Computed values

formula & symmetry & theory & result \\
\hline
ZnNb2B6 & P6/mmm & HSEsol & wavenumber of the lowest-lying optical phonon at the Brillouin zone centre (negative if imaginary) 126.0 cm^-1 \\
MoSSe & Cm & r2SCAN+D3(BJ) & a 12.81 Å; b 3.237 Å; unit cell dimension c 5.592 Å; calculated density 5.973 g/cm3; mean nearest-neighbour distance 2.438 Å; lattice angle β of the conventional cell 97.07 degrees \\